RPBE//r2SCAN+rVV10 run on Ge(100)-(2×1):H (one H on each dimer atom) after adsorbing 2.3 HCl per nm², reaction HCl(g) → HCl(surface, split or whole), simulation cell with a 1.28 nm² cross-section parallel to the surface (remark: r2SCAN+rVV10 missed its lab check on metals; a rebuilt layer, which a real surface needn't reach) finished: mean energy of reaction for building up this coverage from zero = -0.14 eV, mean energy change of the reaction on going from 1.6 nm⁻² to this coverage = 0.09 eV
HSE run on monoclinic HfO2 [P21/c], In on Hf's site next to In on Hf's site, charge -1, spin 1/2, about C1 symmetry, nucleus: O with 3 Hf at 2.04 to 2.15 Å, 2.74 Å from the atom with the most spin (remark: this charge is never the stable one) finished: net p-electron spin within the atom's projector augmented-wave sphere = 0.045 electrons
G0W0@ωB97X-D3(BJ)//ωB97X-D3(BJ) run on gaseous SnCl(NMe2)2, name: chlorobis(dimethylamido)tin (remark: not checked against measurements) finished: ionization energy of occupied level 13, counted from the highest, degenerate levels grouped = 13.9 eV, ionization energy of occupied level 14, counted from the highest, degenerate levels grouped = 14.1 eV, ionization energy of occupied level 15, counted from the highest, degenerate levels grouped = 15.2 eV, ionization energy of occupied level 16, counted from the highest, degenerate levels grouped = 15.5 eV, ionization energy of occupied level 17, counted from the highest, degenerate levels grouped = 15.9 eV, ionization energy of occupied level 18, counted from the highest, degenerate levels grouped = 16.7 eV
HSE run on Ga3AlP4 [P-43m], Pb dopant on an Al site (Pb_{Al}), alloy with ordered site occupancies (remark: this method missed its lab check on levels) finished: zero-phonon line energy E_ZPL for capture of a hole by the defect with charge 0 = 1.79 eV, Franck–Condon relaxation energy on hole trapping by the 0 charge state = 0.27 eV, mean energy of the phonons coupled to hole capture by a centre of charge 0 = 37 meV, Huang–Rhys factor S (lower bound, hole capture, q = 0) = 7.3, classical hole capture barrier (q = 0) = 2.11 eV, emission maximum assuming radiative hole capture by a center of charge 0 = 1.52 eV
CCSD(T)//ωB97X-D3(BJ) run on dissociative (e,2e) reaction of gas-phase Sn(O2CH)2 leading to neutral Sn(O2CH) and structurally rearranged O2CH⁺ (remark: not checked against measurements) finished: thermochemical threshold Eth(0 K) = 11.83 eV
ωB97M-V/SMD//B3LYP-D4 run on aqueous cleavage of the Ge-Si bond of GeH-Si at a corner of a ten-atom cage cut from silicon and capped with H, as on a (111) face, with Si elsewhere (a cluster model of SiGe) by OH⁻, extra explicit H2O: 3, etchant: 1 mol/L, pathway: direct, no adduct (remark: this method missed its lab check) finished: ΔG(TS1) vs. separated reactants (Ge-O forms, Ge-Si breaks, 25 °C) = 112.3 kJ/mol
RPBE run on diffusion of the pair of substitutional Ge and a vacancy on Al sites along the Σ5 (310)[001] symmetric tilt grain boundary in L12 Al3Sc (remark: not checked against measurements) finished: point-defect segregation energy from bulk Al3Sc (negative if exothermic) = -1.40 eV
DD-PBE0 on HSE06 geometries run on cubic diamond (carbon), Hf on a lattice site (Hf_{C}), charge +1, spin 1/2, about Cs symmetry, nucleus: C with 4 C at 1.48 to 1.57 Å, 3.28 Å from the atom with the most spin, mean of 2 alike finished: ¹³C Fermi contact term a = 10.3 MHz, dipolar ¹³C hyperfine coupling constant T (A∥ = a_iso + 2T) = 0.68 MHz, local spin population from Voronoi analysis = 0.005 electrons